Simulation summary

[r2SCAN+rVV10] Si(001)-(2×1) surface terminated with hydrogen except at the reaction site, band of the twist of SiH2 bonded to C and Ge (mixed with the rock of CH3 bonded to Si; one mode per cell) at the reacting site after the step SiH3CH3(g) → SiH2CH3* + H* (at the two atoms of one dimer (bare Ge and bare Ge)), lateral cell size 2.4 nm² (remark: not checked against measurements; this method's intensities are noisy on Si and Ge, and weak ones by twofold or more; the product may have lower forms): IR intensity per cell with the field normal to the surface = 0.0 km/mol
[GGA-PBEsol] dimerized Ge(100) slab (2×1 reconstruction, one terminal H per dimer atom), band of the bend of GeH bonded to three Ge (2 modes per cell) at the reacting site after the step Ge-H* + HfCl4 → Ge-HfCl3* + HCl, lateral cell size 1.3 nm² (remark: not checked against measurements; the product may have lower forms): IR intensity per cell with the field normal to the surface = 1.0 km/mol
[rev-vdW-DF2] hydroxylated α-Al2O3(0001) surface with 15.3 bridging OH groups per nm², band of the bend of OH bonded to two Al (the 2nd highest in wavenumber of 3 such; one mode per cell) at the reacting site before the step O-H* + HfCl4 → O-HfCl3* + HCl, lateral cell size 1.4 nm² (remark: not checked against measurements; less sure, as it couples to atoms that were held): IR intensity per cell with the field normal to the surface = 0.0 km/mol
[rev-vdW-DF2] α-cristobalite SiO2(101) with a single-silanol density of 4.9 nm⁻², band of the umbrella of CH3 bonded to O (mixed with the antisymmetric deformation of CH3 bonded to C; one mode per cell) at the reacting site after the step O-H* + Hf(MeCp)2Me(OMe) → O-Hf(MeCp)2(OMe)* + CH4, lateral cell size 1.6 nm² (remark: not checked against measurements; the product may have lower forms): IR intensity per cell with the field normal to the surface = 0.1 km/mol
[r2SCAN+rVV10] clean Si0.25Ge0.75(001)-2×1, band of the symmetric Si-H stretch of SiH3 bonded to Si (one mode per cell) at the reacting site after the step SiH4(g) → SiH3* + H* (at the two atoms of one dimer (bare Si and bare Si)), 2.5 nm² cell (remark: not checked against measurements; this method's intensities are noisy on Si and Ge, and weak ones by twofold or more; the product may have lower forms): IR intensity per cell with the field normal to the surface = 6.6 km/mol
[r2SCAN+rVV10] GaN(0001) with a full mixed monolayer on the first-layer Ga atoms (75% NH2, 25% NH3), band of the rock of NH3 bonded to Ga (mixed with the rock of NH2 bonded to Ga; wag of NH2 bonded to Ga; the lower in wavenumber of 2 such; 5 modes per cell), lateral cell size 1.0 nm² (remark: not checked against measurements; the slab has an unscreened polarization field): IR intensity per cell with the field normal to the surface = 8.6 km/mol
[GGA-PBEsol] β-Si3N4(0001) functionalized with NH2 at 6.0/nm² and NH at 6.0/nm², band of the N-H stretch of weakly hydrogen-bonded NH bonded to two Si (3 modes per cell) at the reacting site before the step N-H* + Hf(OMe)4 → N-Hf(OMe)3* + MeOH, lateral cell size 1.5 nm² (remark: not checked against measurements): IR intensity per cell with the field normal to the surface = 56 km/mol
[GGA-PBEsol] fluorinated monoclinic ZrO2(-111), with 18.0 F per nm², band of the Zr-F stretch of F bonded to two Zr (mixed with the antisymmetric Zr-F stretch of F bonded to three Zr; skeletal bend at Zr bonded to five F and three O; 6 modes per cell), 1.3 nm² cell (remark: not checked against measurements; less sure, as it couples to atoms that were held): IR intensity per cell with the field normal to the surface = 59 km/mol